{"compound": "Al₃As₄Ga", "space_group": "No. 164", "system": "substitutional Si on the Al site (site 2 of 2), 1 of 12 replaced", "method": "PBEsol", "density of states within about 0.4 eV of the Fermi level [states/eV per atom]": 0.303}
{"compound": "L12 TaCo3", "space_group": "Pm-3m", "system": "(111) surface, 6.2 Å film", "method": "SevenNet-0 (machine-learned potential)", "surface energy [J/m2]": 2.11}
{"compound": "Sb₄SeTe₅", "space_group": "No. 12", "method": "rev-vdW-DF2", "lattice constant a [Å]": 20.27, "lattice constant b [Å]": 4.271, "lattice constant c [Å]": 7.392, "density [g/cm³]": 6.294, "mean distance to the nearest neighbour [Å]": 3.030, "β of the conventional cell [°]": 96.94}
{"compound": "2H-PbI2", "space_group": "P-3m1", "method": "CHGNet 0.3.0+D3(BJ) (machine-learned potential)", "remark": "doubtful: it relaxed to a cell whose proportions differ from the given one's by over 8%", "lowest optical phonon at the zone centre (negative if imaginary) [cm⁻¹]": 40.02}
{"compound": "CsCNO", "space_group": "Pnma", "system": "(100) surface, 3.9 Å film", "method": "PBE", "ionization energy [eV]": 5.74}
{"compound": "In5GaSe6", "space_group": "Cm", "method": "r2SCAN+D3(BJ)", "lattice constant a [Å]": 16.95, "lattice constant b [Å]": 3.971, "lattice constant c [Å]": 12.41, "density [g/cm³]": 5.385, "mean distance to the nearest neighbour [Å]": 2.594, "β of the conventional cell [°]": 124.4}
{"compound": "InAlO3", "space_group": "R3c", "method": "PBE", "bulk modulus [GPa]": 168}
{"compound": "ScZnAlO4", "space_group": "R3m", "method": "LDA", "volume [Å³/atom]": 10.5}
{"compound": "Li₂MgO₄Zr", "space_group": "No. 119", "system": "(100)-oriented surface, film thickness 6.3 Å", "method": "r2SCAN+D3(BJ)-ATM", "ionization energy [eV]": 5.31}
{"compound": "IrNiPd₂Si₂", "space_group": "No. 156", "system": "(112̄0)-oriented surface, film thickness 7.9 Å", "method": "PBEsol", "work function [eV]": 4.91}
{"compound": "MoSeTe", "space_group": "P-3m1", "system": "sheet, 3 layers", "method": "HSE06@PBE", "remark": "doubtful", "ionization energy [eV]": 4.99}
{"compound": "FeGaMnPt", "space_group": "No. 216", "method": "PBE", "bulk modulus [GPa]": 188}
{"compound": "C₅Hf₃Zr₂", "space_group": "No. 12", "method": "LDA", "density of states within about 0.4 eV of the Fermi level [states/eV per atom]": 0.157}
{"compound": "CdCuSe₂", "space_group": "No. 160", "method": "PBEsol", "formation energy [eV/atom]": -0.26}
{"compound": "CoRh", "space_group": "No. 123", "system": "(110)-oriented surface, film thickness 5.6 Å", "method": "PBE", "net magnetic moment [μB/atom]": 0.92}
{"compound": "α-Ge", "method": "PBE", "lattice constant a [Å]": 5.767, "density [g/cm³]": 5.031, "mean distance to the nearest neighbour [Å]": 2.497, "mean distance from Ge to its 4 nearest neighbours [Å]": 2.497, "observed": "a = 5.66 Å (298 K), density 5.327 g/cm³ (diamond, 298 K)"}
{"compound": "GeN₈Si₂Sn₃", "space_group": "No. 6", "method": "PBEsol", "mean electron effective mass [m_e]": 0.24}
{"compound": "InAlPSb", "space_group": "P3m1", "system": "neutral Al-on-In antisite, 36-atom cell, from the pure elements", "method": "PBEsol", "formation energy [eV]": -0.32}
{"compound": "AgCuF₄", "space_group": "No. 14", "system": "(001)-oriented surface, film thickness 11.4 Å", "method": "PBE", "electron affinity [eV]": 6.89}
{"compound": "GeS₄Sn", "space_group": "No. 10", "system": "2D form, layer count 1", "method": "HSE06@PBE", "theoretical band gap [eV]": 1.74}
{"compound": "Ga2TeSe", "space_group": "R-3m", "method": "PET-OMat-S (machine-learned potential)", "volume [Å³/atom]": 23.8}
{"compound": "tetragonal HfO₂", "system": "(100)-oriented surface, film thickness 5.3 Å", "method": "r2SCAN", "theoretical smallest direct gap [eV]": 3.097, "observed": "bulk HfO2 (phase not stated): smallest direct gap 5.9 eV"}
{"compound": "SnSiO4", "space_group": "Cmmm", "method": "PBE", "theoretical smallest direct gap [eV]": 1.831}
{"compound": "Li₂NbO₆Ta", "space_group": "No. 146", "system": "substitutional Hg on the Li site (site 2 of 2), 1 of 8 replaced", "method": "r2SCAN", "remark": "doubtful: it includes the strain energy of another functional's geometry", "substitution energy [eV]": 6.15}
{"compound": "orthorhombic MnP", "space_group": "Pnma", "system": "(100) surface, 5.2 Å film", "method": "PBE", "net magnetic moment [μB/atom]": 1.21}
{"compound": "C₇Ta₅Zr₂", "space_group": "No. 12", "system": "substitutional F on the C site (site 3 of 4), 1 of 21 replaced", "method": "PBE", "density of states within about 0.4 eV of the Fermi level [states/eV per atom]": 0.275}
{"compound": "BiSbTe₃", "system": "substitutional In on the Bi site in a sheet, 1 of 4 replaced", "method": "HSE06@PBE", "remark": "doubtful", "ionization energy [eV]": 5.32}
{"compound": "NiPtSi₂", "space_group": "No. 31", "system": "(100)-oriented surface, film thickness 7.0 Å", "method": "RPBE", "work function [eV]": 4.73}
{"compound": "Ge₂PdPt", "space_group": "No. 31", "system": "(010)-oriented surface, film thickness 11.4 Å", "method": "LDA", "density of states within about 0.2 eV of the Fermi level [states/eV per atom]": 0.324}
{"compound": "LiNiOS", "space_group": "No. 156", "system": "(112̄0)-oriented surface, film thickness 6.0 Å", "method": "PBE", "work function [eV]": 4.96}
{"compound": "WSTe", "space_group": "Cm", "system": "sheet, 2 layers", "method": "MACE-MPA-0+D3(BJ) (machine-learned potential)", "cleavage energy [J/m2]": 0.57}
{"compound": "Ni2PAs", "space_group": "P-6m2", "system": "(11-20) surface, 5.2 Å film", "method": "PBEsol", "surface energy [J/m2]": 1.31}